AgLa3Sn [C2/m, #12] was studied in DFT-r2SCAN, where its field gradient Vzz (Ag) equals 5.34 ×10²¹ V/m², its field gradient's asymmetry (Ag) equals 0.39, its field gradient Vzz (Sn) equals 12.5 ×10²¹ V/m² and its field gradient's asymmetry (Sn) equals 0.34. IrTi2V2 [I4/mmm, #139] was studied in DFT-r2SCAN, where its field gradient Vzz (Ir) equals -19.3 ×10²¹ V/m², its field gradient's asymmetry (Ir) equals 0.08, its quadrupole coupling size (Ir) equals 382 MHz and its highest NQR line (Ir) equals 191 MHz. Within DFT-r2SCAN, Sn2V [I4/mcm, #140] is found to have a Neel temperature of 1230 K, a mean field temperature of 1680 K, a Curie Weiss temperature of -374 K, a magnon bandwidth of 450 meV and a fastest magnon speed of 110 km/s. Co5Al4Si [P4/mmm] was studied in r²SCAN+SOC, where its orbital moments (spins along c, Si) equals -0.003 μB and its orbital moments (spins along a, Si) equals -0.002 μB.